DFT results

tetragonal Pt3RuPu2Si4 (P-4m2) was studied in r2SCAN, where its Pu 6d PDOS at EF (states/eV/Pu atom) equals 0.37, its Pu 5f PDOS at EF (states/eV/Pu atom) equals 1.67, its Ru 4d PDOS at EF (states/eV/Ru atom) equals 0.36, its Pt 5d PDOS at EF (states/eV/Pt atom) equals 0.12 and its Si 3p PDOS at EF (states/eV/Si atom) equals 0.18.

Within r2SCAN, cubic ZnCo4Nb (F-43m) is found to have an average Bader charge of Nb of 1.16 e, an average Bader charge of Co of -0.33 e and an average Bader charge of Zn of 0.16 e.

monoclinic CrCuNaS3 (P21/m) was studied in r²SCAN + spin-orbit coupling, where its magneto-crystalline anisotropy energy density K_MCA equals 0.076 MJ/m³, its anisotropy energy E_ani equals 0.052 meV per magnetic atom, its magnetic anisotropy field HK equals 0.78 T, its hardness parameter κ equals 1.26, its theoretical maximum energy product equals 12 kJ/m³ and its magnetic polarization J (spin only) equals 0.25 T.

Within r²SCAN+rVV10, tetragonal NbTaSe (P4/nmm) is found to have an unscreened plasma energy of the conduction electrons of 3.11 eV, a minimum unscreened ħω_p over polarizations of 2.37 eV, a lowest bulk plasmon energy of 21.78 eV, a −Re(ε)/Im(ε) at a wavelength of 633 nm of 0.08, a solar energy absorption of an opaque layer of 44 % and a T_lum (film thickness 10 nm) of 30 %.

trigonal SnGaPd4Ba2 (P-3m1) was studied in r2SCAN, where its Ga quadrupolar coupling constant CQ (absolute value) equals 41.9 MHz, its Ga NQR frequency ν_NQR (highest line) equals 21.0 MHz, its principal component of the electric field gradient at the tin site equals 15.2 ×10²¹ V/m² and its Sn-site field-gradient asymmetry parameter equals 0.00.

Within r²SCAN+rVV10, V2Se3S (Pm) is found to have a V 3d PDOS at EF (states/eV/V atom) of 0.71, a Se 4p PDOS at EF (states/eV/Se atom) of 0.21 and a S 3p PDOS at EF (states/eV/S atom) of 0.13.

Within r2SCAN, tetragonal SnBa4F10 (I4/m) is found to have a stiffness coefficient c11 of 97.1 GPa, a stiffness coefficient c12 of 47.3 GPa, a stiffness coefficient c13 of 47.4 GPa, a stiffness coefficient c33 of 97.8 GPa, a stiffness coefficient c44 of 23.0 GPa and a stiffness coefficient c66 of 24.1 GPa.

Within r2SCAN, hexagonal ReSr3H7 (P63/mmc) is found to have an energy above the ground-state hull of 44 meV atom⁻¹, an atomisation energy per atom of 3.18 eV atom⁻¹, a volumetric mass density of 4.47 g/cm^3 and a formation energy with SOC of -0.510 eV atom⁻¹.

Within r2SCAN, monoclinic LaSi5 (C2/m) is found to have a mean Bader basin volume V_Bader of La of 22.2 Å³ and a mean Bader basin volume V_Bader of Si of 20.7 Å³.

Within r2SCAN, tetragonal BeZnS2 (I-42d) is found to have a volume of 16.8 Å^3/atom.

monoclinic UMn2K2S6 (C2/m) was studied in r2SCAN, where its U 5f-band center vs. EF (occupied states) equals -1.35 eV, its occupation n_3p per S atom equals 4.8 and its S 3p-band center vs. EF (occupied states) equals -2.90 eV.

Within r2SCAN, Pd2Au (Immm) is found to have a Pd-projected spin moment magnitude from a calculation with spin-orbit coupling of 0.11 μB and a total spin mag. moment incl. SO coupling of 0.23 μB per formula unit.

Within r2SCAN, the 121Sb Mössbauer spectrum of BaBiSbO6 (P-31c) is found to have an isomer shift (IS) at the Sb site relative to InSb of 7.78 mm/s, an electric quadrupole interaction parameter eQV_zz for antimony of -0.98 mm/s, a principal component of the electric field gradient at the antimony site of 2.22 ×10²¹ V/m² and a Sb-site field-gradient asymmetry parameter of 0.00.

Within r2SCAN, Sc3Hf2Zr3 (Immm) is found to have a shear modulus μ of 34.3 GPa, a Young's modulus of 89.7 GPa, a Poisson ratio of 0.31, a volumetric mass density of 6.81 g/cm^3, a bulk modulus of elasticity of 78.3 GPa and a universal anisotropy of 0.63.

Y2Rh3IrP4 (P-4m2) was studied in r2SCAN, where its volume equals 15.9 Å^3/atom.

tetragonal Rh5MgLa2B2 (P4/mbm) was studied in r2SCAN, where its bulk resistivity times mean free path along the axis where the product is largest equals 26.8 ×10⁻¹⁶ Ω m².

tetragonal Ti5Sr4RaO15 (P4/mmm) was studied in r2SCAN, where its in-plane (ab) electron effective mass equals 0.69 m₀ and its electron effective mass along the c axis equals 0.82 m₀.

Within HSE06, Fr2CoS2 (Ibam) is found to have a calculated energy gap of 3.12 eV.

rhombohedral Sn3Bi2Se6 (R-3m) was studied in HSE06, where its calculated minimum vertical gap between the valence and conduction bands equals 0.43 eV, its calculated SOC-corrected band gap equals 0.05 eV and its calculated spin-orbit-corrected direct band-gap energy equals 0.20 eV.

Within r²SCAN shifted to the HSE06 gap, rhombohedral RaCs2P2O6 (R-3m) is found to have a long-wavelength refractive index of 1.68, an optical dielectric constant of 2.83, a RI at 589 nm of 1.70, a double refraction at long wavelengths of 0.007, a birefringence (λ = 589 nm) of 0.006 and an Abbe number Vd of 54.

Within r2SCAN, monoclinic Ca2P2Se6 (P21/c) is found to have a stiffness coefficient c11 of 55.1 GPa, a stiffness coefficient c12 of 22.4 GPa, a stiffness coefficient c13 of 22.8 GPa, a stiffness coefficient c22 of 54.9 GPa, a stiffness coefficient c23 of 27.2 GPa and a stiffness coefficient c33 of 49.4 GPa.

Within r2SCAN, Cu5Ga (C2/m) is found to have an enthalpy of formation of -0.07 eV atom⁻¹.

triclinic Ru2MgO8 (P1) was studied in r²SCAN+rVV10, where its stiffness coefficient c24 equals 3.6 GPa, its stiffness coefficient c25 equals -1.8 GPa, its stiffness coefficient c26 equals 5.3 GPa, its stiffness coefficient c34 equals -5.1 GPa, its stiffness coefficient c35 equals -7.2 GPa and its stiffness coefficient c36 equals 4.3 GPa.

tetragonal YCaB12 (P4/mmm) was studied in r2SCAN, where its reflectivity at 450 nm equals 29 %, its reflectivity at 550 nm equals 20 %, its reflectivity at 633 nm equals 13 % and its reflectivity at 650 nm equals 12 %.

Within HSE06, K3NaCd2F9 (P-3m1) is found to have a size of the largest magnetic moment inside any cadmium atomic sphere of 0.12 μB and a size of the largest magnetic moment inside any fluorine atomic sphere of 0.11 μB.

Within r2SCAN, orthorhombic Ag2Ba3Ge3 (Cmcm) is found to have a principal component of the electric field gradient at the silver site of 18.0 ×10²¹ V/m² and an Ag-site field-gradient asymmetry parameter of 0.29.

hexagonal Ir6SrSiAs3 (P-6m2) was studied in r2SCAN, where its bulk elastic modulus equals 220 GPa.

trigonal ScMgRbBr6 (P-31c) was studied in r²SCAN+rVV10, where its mean Bader basin volume V_Bader of Rb equals 29.4 Å³, its mean Bader basin volume V_Bader of Mg equals 5.9 Å³, its mean Bader basin volume V_Bader of Sc equals 10.3 Å³ and its mean Bader basin volume V_Bader of Br equals 40.2 Å³.

orthorhombic ScAsTe (Pnma) was studied in r2SCAN, where its bulk elastic modulus equals 74 GPa.

Within r2SCAN, monoclinic RuMnAs4 (P2/m) is found to have a magnetization M of 0.00 μB per atom.

orthorhombic VCdO3 (Pnma) was studied in r²SCAN+U, where its enthalpy of formation equals -2.06 eV atom⁻¹.

Within r2SCAN, Ca3Hf3WN8 (R-3m) is found to have an energy above the ground-state hull of 51 meV atom⁻¹, an atomisation energy per atom of 6.30 eV atom⁻¹, a volumetric mass density of 7.91 g/cm^3 and a formation energy with SOC of -1.517 eV atom⁻¹.